When wurtzite ZnO with Na on 16.7% of the cation sites and Ga on 16.7% of the cation sites (stress-free, one quasi-random Zn32Na8Ga8O48 cell, uniform polarization reversal through the layered hexagonal structure) is calculated with DFT (LDA) (remark: not checked against measurements), the polarization switching barrier is 68.0 meV per formula unit, the total energy change on polarization reversal with the dopant configuration frozen is -4.2 meV per formula unit and the half of the polarisation reversal 2P_s along the c-axis is 84.7 μC cm⁻².